Simulation summary

| Crystal | Space group | Theory | Remark | Result |
|---|---|---|---|---|
| C16H38Cl2CuN6O8 | P-1 | r2SCAN+rVV10 | - | other spins edge below the valence band top 0.88 eV; other spins edge above the conduction band bottom 3.03 eV |
| Ba4Ce3O10 | I4/mmm | r2SCAN shifted to the HSE06 gap | - | refractive index at 589 nm (across c) 2.04; refractive index at 589 nm (along c) 2.07 |
| C18H16Cl2N2O10 | P-1 | r2SCAN+rVV10 | - | mean Bader charge (C) 0.34 e; mean Bader charge (H) 0.16 e; mean Bader charge (O) -0.91 e; mean Bader charge (N) 0.39 e; mean Bader charge (Cl) -0.21 e |
| SrAu10Al2 | Fmmm | r2SCAN | metallic, and in good metals electrons carry most of the heat | bulk over shear modulus 4.84; longitudinal sound speed 3.05 km/s; transverse sound speed 1.23 km/s; mean sound speed 1.39 km/s; Debye temperature 155 K; minimum lattice thermal conductivity 0.43 W/(m K) |
| Ca3SiO4Cl2 | P2_1/c | r2SCAN | - | electrons per atom (filled shells, Si 3p) 0.9; band centre from the valence band top (filled shells, Si 3p) -3.31 eV; electrons per atom (filled shells, O 2p) 5.3; band centre from the valence band top (filled shells, O 2p) -1.75 eV; electrons per atom (filled shells, Cl 3p) 5.8; band centre from the valence band top (filled shells, Cl 3p) -1.98 eV |
| CaLaNiRh | Amm2 | r2SCAN | - | mean interband ε2 from 800 to 2500 nm 39 |
| TaV2Pt | P42/mmc | r2SCAN | - | reflectance (450 nm) 61 %; reflectance (550 nm) 63 %; reflectance (633 nm) 64 %; reflectance (650 nm) 64 % |
| C3H5CdCl3N2 | C2/c | HSE06 | - | theoretical band gap 5.27 eV |
| Zr4SnN2S | P-6m2 | r2SCAN | metallic, and in good metals electrons carry most of the heat | bulk over shear modulus 1.97; longitudinal sound speed 6.21 km/s; transverse sound speed 3.42 km/s; mean sound speed 3.81 km/s; Debye temperature 448 K; minimum lattice thermal conductivity 1.1 W/(m K) |
| Sr2Ni2Au | Immm | r2SCAN | - | reflectance (450 nm) 50 %; reflectance (550 nm) 49 %; reflectance (633 nm) 51 %; reflectance (650 nm) 51 % |
| CuNi2Co3S8 | R3m | r2SCAN | - | volume 14.8 Å³ per atom |
| Bi3In5S12 | C2/m | HSE06 | - | theoretical least direct gap 2.16 eV; theoretical band gap with spin-orbit coupling 1.93 eV; theoretical least direct gap with spin-orbit coupling 1.98 eV |